Computed values

Crystal	Space group	Case	lab value	Method	Remark	Result
GaAlNAs	P2221	+1% biaxial strain in the (010) plane	-	rSCAN	doubtful: the average over energy may be far from the value at the Fermi level itself, and can even change the other way	mean density of states in a window of roughly ±0.2 eV centred on EF 0.142 states/eV per atom
infinite-layer SrCuO2	P4/mmm	+1.6% biaxial strain in the (001) plane, other dimensions held	-	PBEsol	-	mean density of states in a window of roughly ±0.2 eV centred on EF 0.189 states/eV per atom; average Fermi velocity 6.500 10⁵ m/s; energy difference ΔE with respect to the unstrained lattice 7.383 meV/atom; mean biaxial stress (tension positive) 5.780 GPa
CaMgYWO6	Cm	-	-	r²SCAN	-	mean density of states in a window of roughly ±0.2 eV centred on EF 0.432 states/eV per atom
SiSn	R-3m, no. 166	[0001] axis strained by +1%, remaining dimensions unchanged	-	PBEsol	-	mean density of states in a window of roughly ±0.2 eV centred on EF 0.263 states/eV per atom; average Fermi velocity 4.856 10⁵ m/s; energy difference ΔE with respect to the unstrained lattice 0.823 meV/atom; stress along the uniaxial loading direction (positive for tension) 1.137 GPa
Sn2V2CGe3	Pmm2	-	-	HSE06	doubtful: the cell isn't fully relaxed	mean density of states in a window of roughly ±0.2 eV centred on EF 0.429 states/eV per atom; degree of spin polarisation around EF 2.09 %; largest single-site spin moment (m_max) 2.356 μ_B
V5Ta2	I4/mmm, no. 139	same cell size and shape as Ta2Nb5	-	rMS-RPBEl	-	mean density of states in a window of roughly ±0.2 eV centred on EF 1.981 states/eV per atom
GdSnO	P4/nmm	-	-	optB86b-vdW+U	-	mean density of states in a window of roughly ±0.2 eV centred on EF 0.205 states/eV per atom; degree of spin polarisation around EF 0.87 %; largest single-site spin moment (m_max) 6.851 μ_B
ε1-Cu3Ge	Pmmn	+0.75% biaxial strain in the (001) plane	-	HSE06	-	mean density of states in a window of roughly ±0.2 eV centred on EF 0.199 states/eV per atom; energy difference ΔE with respect to the unstrained lattice 0.838 meV/atom; mean biaxial stress (tension positive) 1.350 GPa
BaMg2Cu2	I4/mmm	-	-	r²SCAN	-	mean density of states in a window of roughly ±0.2 eV centred on EF 0.523 states/eV per atom; direction-averaged Drude plasma frequency 4.927 eV; intraband plasma energy for polarisation parallel to the basal plane 4.940 eV; c-axis unscreened plasma energy 4.902 eV; (ρλ)_avg over directions 13.92 10⁻¹⁶ Ω m²; in-plane ρ0 × λ (⊥ c) 13.79 10⁻¹⁶ Ω m²
WOBr3	C2/m, no. 12	[100] axis strained by +2%, remaining dimensions unchanged	-	r²SCAN	-	mean density of states in a window of roughly ±0.2 eV centred on EF 0.893 states/eV per atom
AgMo	P21/m, no. 11	-	-	PBEsol	-	mean density of states in a window of roughly ±0.2 eV centred on EF 0.531 states/eV per atom; isotropic shear modulus μ (Hill approximation) 67.38 GPa; Young's modulus E in the Hill approximation 179.7 GPa; direction-averaged Drude plasma frequency 5.142 eV; (ρλ)_avg over directions 10.78 10⁻¹⁶ Ω m²; Poisson's ratio (Hill) 0.333
AlSrF6	Fm-3m, no. 225	+1.2% isotropic strain within the (001) plane	-	PBEsol	-	mean density of states in a window of roughly ±0.2 eV centred on EF 1.667 states/eV per atom; energy difference ΔE with respect to the unstrained lattice 2.196 meV/atom; mean biaxial stress (tension positive) 1.456 GPa
VGeP	P4/nmm	on the lattice of TaGeP	-	revTPSS	-	mean density of states in a window of roughly ±0.2 eV centred on EF 0.361 states/eV per atom
PdAl4Si	R-3m	-	-	SCAN	-	mean density of states in a window of roughly ±0.2 eV centred on EF 0.301 states/eV per atom
Ti3TaGa2N2	P3m1	-	-	LDA	-	mean density of states in a window of roughly ±0.2 eV centred on EF 0.468 states/eV per atom
Ba2TiMnSe6	P-3m1	+2.25% biaxial strain in the (0001) plane, other dimensions held	-	SCAN	not the ground state	mean density of states in a window of roughly ±0.2 eV centred on EF 0.171 states/eV per atom; degree of spin polarisation around EF 32.16 %; largest single-site spin moment (m_max) 3.273 μ_B
Sn7C	Amm2	-	-	HISS	-	mean density of states in a window of roughly ±0.2 eV centred on EF 0.185 states/eV per atom
Nb4Ta3	I4/mmm, no. 139	-	-	WC	-	mean density of states in a window of roughly ±0.2 eV centred on EF 1.515 states/eV per atom
AgNi2Cr	P4/mmm, no. 123	under an applied pressure of 2.5 GPa	-	PBEsol	-	mean density of states in a window of roughly ±0.2 eV centred on EF 0.861 states/eV per atom; average Fermi velocity 3.404 10⁵ m/s
AgIrY2C	P4/mmm, no. 123	-	-	r²SCAN	-	mean density of states in a window of roughly ±0.2 eV centred on EF 0.285 states/eV per atom; direction-averaged Drude plasma frequency 3.943 eV; intraband plasma energy for polarisation parallel to the basal plane 3.813 eV; c-axis unscreened plasma energy 4.192 eV; (ρλ)_avg over directions 20.74 10⁻¹⁶ Ω m²; in-plane ρ0 × λ (⊥ c) 22.59 10⁻¹⁶ Ω m²
SnZnCu2SeSTe2	Cm, no. 8	-	-	r²SCAN	-	mean density of states in a window of roughly ±0.2 eV centred on EF 0.076 states/eV per atom
Rh5Mg	P-62m, no. 189	-1% isotropic strain within the (0001) plane	-	HSE03	-	mean density of states in a window of roughly ±0.2 eV centred on EF 0.750 states/eV per atom; energy difference ΔE with respect to the unstrained lattice 4.008 meV/atom; mean biaxial stress (tension positive) -4.572 GPa
AlW2HfN4	P3m1, no. 156	-	-	mBEEF	-	mean density of states in a window of roughly ±0.2 eV centred on EF 0.522 states/eV per atom
Ag3Si2	R-3m, no. 166	-	-	MS-PBEl	-	mean density of states in a window of roughly ±0.2 eV centred on EF 0.287 states/eV per atom
ZrSc3Sb2	P-4m2, no. 115	-	-	r²SCAN	-	mean density of states in a window of roughly ±0.2 eV centred on EF 0.747 states/eV per atom; direction-averaged Drude plasma frequency 2.726 eV; intraband plasma energy for polarisation parallel to the basal plane 3.126 eV; c-axis unscreened plasma energy 1.659 eV; (ρλ)_avg over directions 21.45 10⁻¹⁶ Ω m²; in-plane ρ0 × λ (⊥ c) 16.43 10⁻¹⁶ Ω m²
Heusler AlNi2V	-	-	-	r²SCAN+SOC	-	mean density of states in a window of roughly ±0.2 eV centred on EF 0.821 states/eV per atom
CaP	C2/m, no. 12	-	-	PBEsol	-	mean density of states in a window of roughly ±0.2 eV centred on EF 0.155 states/eV per atom; average Fermi velocity 3.832 10⁵ m/s
rock-salt TiN	Fm-3m, no. 225	+0.5% isotropic strain within the (001) plane	unstrained TiN (Fm-3m): plasma energy 7 eV	optPBE-vdW	-	mean density of states in a window of roughly ±0.2 eV centred on EF 0.444 states/eV per atom; average Fermi velocity 6.708 10⁵ m/s; direction-averaged Drude plasma frequency 7.442 eV; intraband plasma energy for polarisation parallel to the basal plane 7.415 eV; c-axis unscreened plasma energy 7.497 eV; (ρλ)_avg over directions 6.166 10⁻¹⁶ Ω m²
BAl4AsSb4	R3m, no. 160	-	-	PBEsol	-	mean density of states in a window of roughly ±0.2 eV centred on EF 0.079 states/eV per atom
WGeSi	I4mm, no. 107	-	-	r²SCAN	-	mean density of states in a window of roughly ±0.2 eV centred on EF 0.103 states/eV per atom; direction-averaged Drude plasma frequency 2.628 eV; intraband plasma energy for polarisation parallel to the basal plane 2.526 eV; c-axis unscreened plasma energy 2.822 eV; (ρλ)_avg over directions 51.28 10⁻¹⁶ Ω m²; in-plane ρ0 × λ (⊥ c) 55.05 10⁻¹⁶ Ω m²
Nb2PdS4Se2	C2/m, no. 12	-1% uniaxial strain parallel to [010]	-	rVV10	-	mean density of states in a window of roughly ±0.2 eV centred on EF 0.174 states/eV per atom; energy difference ΔE with respect to the unstrained lattice 0.987 meV/atom; stress along the uniaxial loading direction (positive for tension) -1.536 GPa
Rh3Hf2Y	P4/mmm, no. 123	-	-	LDA	-	mean density of states in a window of roughly ±0.2 eV centred on EF 0.803 states/eV per atom